Calculated properties

With DFT (r2SCAN), we obtain for Cs2AsF5 (I4mm) an atomic volume of 22.5 Å³ per atom.
Calculations on the point defect Co<sub>Ni</sub> in cubic Pd<sub>7</sub>Ni (#225) (1 of 4 replaced) with DFT (PBEsol) yield a length of lattice vector a of 7.677 angstrom, a ⟨d⟩ from the doped site to its 12 NNs of 2.708 angstrom and a relative variation of the volume per atom of 0.054 %.
With DFT (r2SCAN), we obtain for the point defect F<sub>O</sub> in monoclinic Ba<sub>6</sub>Ge<sub>2</sub>O (#14) (1 of 4 replaced) a length of lattice vector a of 7.586 angstrom, a b-axis lattice constant of 8.236 angstrom, a length of lattice vector c of 13.34 angstrom, a ⟨d⟩ from the doped site to its 6 NNs of 2.926 angstrom and a relative variation of the volume per atom of 0.721 %.
With DFT (LDA), we obtain for the (110) surface of ScIrCoGa (F-43m) (8.6 Å film) a density of states within about 0.2 eV of the Fermi energy of 0.723 states/eV per atom.
Calculations on the point defect P<sub>Cu</sub> (4-fold site) in paramelaconite (Cu<sub>4</sub>O<sub>3</sub>) (1 of 16 replaced) with r2SCAN+D3(BJ)-ATM (remark: doubtful: it includes the strain energy of another functional's geometry) yield an energy of substitution of -0.77 eV.
Calculations on trigonal MgLaNi<sub>2</sub>Si<sub>2</sub> (#164) with DFT (LDA) yield a density of states within about 0.4 eV of the Fermi energy of 0.591 states/eV per atom.
Calculations on the (100) face of tetragonal YbCr<sub>2</sub>Si<sub>2</sub> (#139) (5.6 Å thick film) with PBEsol+SOC (remark: doubtful; 4f levels left out) yield a computed energy gap of 0.00 eV.
With hybrid DFT (HSE06), we obtain for the neutral vanadium self-interstitial in trigonal SrVZnF<sub>6</sub> (#149) (27-atom simulation cell) a computed largest eigenvalue gap in the neighborhood of the Fermi level of 2.828 eV, a computed electronic gap between occupied and empty levels of 2.828 eV, a total magnetic moment per cell of 12 μ_B and a highest spin magnetic moment among all atomic sites of 2.428 μ_B.
With DFT (LDA), we obtain for the (001) surface of MgZn2 (C2/c) (12.1 Å film) a density of states within about 0.2 eV of the Fermi energy of 0.270 states/eV per atom.
With DFT (PBEsol), we obtain for the point defect P<sub>S</sub> in tetragonal V<sub>5</sub>S<sub>4</sub> (#87) (1 of 12 replaced) an energy of substitution of 0.43 eV.
With r2SCAN+rVV10, we obtain for the (110) face of triclinic K<sub>2</sub>MnHgCl<sub>6</sub> (#2) (14.4 Å thick film) (remark: not the ground state) a total magnetic moment per atom of 0.50 μB/atom.
With DFT (r2SCAN), we obtain for the (001) face of tetragonal CaAg<sub>4</sub>P<sub>2</sub> (#136) (8.2 Å thick film) a specific surface energy of 0.77 J m-2.
With hybrid DFT (HSE06), we obtain for the (001) face of tetragonal Ca<sub>4</sub>Ir (#141) (6.1 Å thick film) (remark: doubtful: it includes the strain energy of another functional's geometry) a specific surface energy of 0.49 J m-2.
Calculations on cubic PtZn<sub>7</sub> (#225) with optB88-vdW yield a density of states within about 0.4 eV of the Fermi energy of 0.254 states/eV per atom.
Calculations on tetragonal K<sub>2</sub>SBrCl<sub>5</sub> (#107) with MS0 yield an atomic volume of 27.1 Å³ per atom.
Calculations on SnPbTi2O6 (I4mm) with DFT (r2SCAN) yield an E<sub>onset</sub> (α = 10 μm⁻¹) of 2.809 eV, an optical reflectance for 589 nm light of 21.25 %, a refractive index n (λ = 589 nm) of 2.711, an extinction coefficient k at 589 nm of 0.000, a refractive index n (λ = 193 nm) of 2.787 and an extinction coefficient k at 193 nm of 1.739.